{"formula": "TiZrNTe2", "sg": "No. 160", "case": "isolated sheet, 3L", "xc": "PBE+D3(BJ)", "mean distance to the nearest neighbour [Å]": 2.475, "height between the outermost atoms [Å]": 26.07, "mean spacing of the layers [Å]": 9.835}
{"formula": "LiAlTe2", "sg": "No. 122", "xc": "PET-OMat-S (machine-learned potential)", "volume [Å³ per atom]": 30.7}
{"formula": "RbCdBr3", "sg": "Pm-3m", "xc": "AM05", "volume [Å³ per atom]": 33.9}
{"formula": "Cd3ZnSe4", "sg": "No. 8", "case": "(010) surface, d_slab = 6.3 Å", "xc": "PBEsol+D3(BJ)", "ionization energy [eV]": 5.81}